With r2SCAN meta-GGA, we obtain for a neutral oxygen-site vacancy (V_O) (site 2 of 4) in ordered TiGe0.5Si0.5O4 [C2] (24-atom cell, from the pure elements) a formation enthalpy of 5.7 eV.

Calculations on neutral antisite calcium on the silicon sublattice (Ca_Si) in CaSi2 [P4332] (24-atom cell, Si-rich) with DFT-LDA (remark: doubtful: it includes the strain energy of another functional's geometry) yield a formation enthalpy of 2.0 eV.